Calculated properties

According to DFT (r2SCAN), Y2Os [I4/mcm, #140] has a magnetic moment per atom of 0.00 Bohr magnetons per atom.

At the DFT (r2SCAN) level, the (0001) surface of TiCr2AlC2 [P63/mmc] shows a surface energy σ of 2.29 J m-2.

At the DFT (r2SCAN) level, PrCu2Si [Cmcm, #63] (remark: −0.65 eV and −0.79 eV on other faces) shows a r²SCAN adsorption energy of H2O of -0.88 eV.

According to RPBE, PbTcO3 [Fd-3m] (compare: mixture) has a V_0 (RPBE) of 14.63 Å3/atom, a RPBE formation energy of -1.114 eV/atom and a largest atomic magnetic moment calculated with the RPBE functional of 1.37 μ_B.

According to the study of adsorption in HSE06+D4 (starting from r²SCAN's structures), the (105) surface of Pd3Cu2 [P4/mmm] has a ΔE_ads of H (HSE06-D4) of -0.77 eV, a HSE06-D4 adsorption energy of CO of -2.22 eV and a HSE06+D4 adsorption energy difference ΔE_H* − ΔE_CO* of 1.45 eV.

According to hybrid DFT (HSE06), monoclinic strontium orthosilicate has a HSE06 conduction-band complexity factor of 1, an effective mass m* of electrons along the axis of smallest mass from the HSE06 hybrid functional of 0.40 m₀, a HSE06 electron effective mass along the heaviest direction of 0.47 m₀, a minimum vertical separation between the two lowest conduction bands near the CBM (HSE06) of 1.06 eV, an assured Fermi surface complexity factor for electrons from HSE06 of 1 and an assured electron density-of-states effective mass (HSE06) of 0.43 m₀.

At the DFT (r2SCAN) level, the (112) surface of Be15Sn16CP32 [P-4] shows a surface energy σ of 0.84 J m-2.

According to DFT (r2SCAN), ZrMo2O8 [C2/c] has a modulus of rigidity of 46 GPa and a Young's modulus E of 120 GPa.

According to DFT (r2SCAN), Cu2AgSn [P63/mmc, #194] has a D_calc of 9.07 g/cm³, a formation energy ΔE_cp relative to the most competing phases of 74 meV per atom, a cohesive energy of 3.39 eV/atom and a N(E_F) of 0.22 per eV per atom.

At the G0W0 with the Bethe-Salpeter equation (from r²SCAN) level, magnesium hafnate [R-3, #148] shows a theoretical optical band gap (G0W0-BSE) of 6.66 eV, a lowest G₀W₀-BSE excitation energy at Q = 0 of 6.66 eV and a theoretical exciton binding energy included in the optical gap of 0.96 eV.

According to DFT (r2SCAN), Pr3Si2 [P4/mbm, #127] (remark: 4f moments left out; the magnetic order is undecided) has a max. atomic moment of 0.13 μ_B, a volume magnetization μ_0M of 0.07 T and an absolute spin polarisation at the Fermi level of 33 %.

At the DFT (r2SCAN) level, La5Ge4(1 0 0) surface [Pnma, #62] shows a surface energy σ of 0.91 J m-2.